Simulation summary

formula  system  functional  remark  lattice thermal conductivity at 300 K (perpendicular to c) [W/(m K)]  lattice thermal conductivity at 300 K (along c) [W/(m K)]
4H-SiC  interstitial phosphorus (Pᵢ), 4H polytype, +3 charge state, defect concentration 1×10²⁰ cm⁻³, free-carrier scattering neglected  PBEsol (partly with r2SCAN force constants) + T-matrix and Boltzmann transport  the same calculation in r2SCAN missed its lab check on dopants that give free carriers; the defect's scattering is probably a little low; from a small supercell, whose images affect the defect strongly; the force constants are rough  248  214